Computed values

* orthorhombic molybdenum(VI) oxide, O-site Ge (site 1 of 3), with 8.33% germanium: optPBE-vdW (remark: doubtful) net μ<sub>spin</sub> per cell 0.231 Bohr magnetons, maximum site-projected spin moment 0.147 Bohr magnetons
* WTaAs3 (C2/m): vdW-DF3-opt1 (remark: doubtful: it includes the strain energy of another functional's geometry) heat of formation -0.20 eV/atom
* CdSnSb<sub>2</sub>, (110)-cut slab, ≈14 Å thick, Sb → As substitution at the outermost Sb sites: DFT (PBEsol) E<sub>vac</sub> − E<sub>CBM</sub> 4.42 eV
* K2NiF4-type dicalcium silicate (I4/mmm), Ca-site Ag, substituted fraction x = 1/10: OFR2 net μ<sub>spin</sub> per cell 1 Bohr magnetons, maximum site-projected spin moment 0.270 Bohr magnetons
* NbMoSn<sub>2</sub>S<sub>8</sub> (Pmm2), Sn-site Ga (site 2 of 2), substituted fraction x = 1/4: HSE06 hybrid DFT (remark: doubtful: it includes the strain energy of another functional's geometry) substitution energy E<sub>sub</sub> 0.42 eV
* ordered InSe<sub>0.75</sub>S<sub>0.25</sub> (Pmm2), neutral interstitial Li, supercell of 32 atoms: TM calculated widest band gap in the vicinity of the Fermi level 0.733 eV, calculated E<sub>LUMO</sub> − E<sub>HOMO</sub> 0.000 eV
* TiV2Ru (F-43m), neutral V-on-Ti antisite, 32-atom cell, from the pure elements: HSE06 hybrid DFT (remark: doubtful: it includes the strain energy of another functional's geometry) energy of formation -0.15 eV
* WRh3 (Pm-3m), (111) surface, 11.0 Å film: HSE06 hybrid DFT near-Fermi-level density of states (DOS, window half-width ≈ 0.2 eV) 0.509 states/eV per atom
* Mo<sub>5</sub>Pt<sub>4</sub>(110) surface (I4/mmm), 17.7 Å slab: r2SCAN+SOC E<sub>vac</sub> − E<sub>F</sub> 4.53 eV
* ordered InTe<sub>0.375</sub>Se<sub>0.25</sub>S<sub>0.375</sub> (Cm): HSE06 hybrid DFT near-Fermi-level density of states (DOS, window half-width ≈ 0.4 eV) 0.322 states/eV per atom
* BaPdAg<sub>2</sub> (R-3m): HSEsol calculated VBM–CBM gap 0.00 eV
* rock-salt tin(II) telluride (Fm-3m), Sn-site Na, substituted fraction x = 1/16: SevenNet-l3i5 (machine-learned potential) substitution energy E<sub>sub</sub> -1.06 eV
* LuScNi<sub>2</sub>Ga<sub>4</sub> (Amm2): optB88-vdW calculated VBM–CBM gap 0.00 eV
* TiSnS4 (P21/c), (001) surface, 12.2 Å film: HSE06 hybrid DFT calculated VBM–CBM gap 0.67 eV
* Cu2TeBr6 (R-3): PET-MAD-S 1.6+D3(BJ) (machine-learned potential) volume per atom 27.9 Å³ per atom
* ordered AlAs<sub>0.875</sub>Sb<sub>0.125</sub> (Cm), neutral Al-on-As antisite (site 4 of 7), supercell of 32 atoms: r2SCAN meta-GGA (remark: doubtful: the moment doesn't fit the electron count, so bands are partly filled on this k-mesh) net μ<sub>spin</sub> per cell 1.333 Bohr magnetons, maximum site-projected spin moment 0.216 Bohr magnetons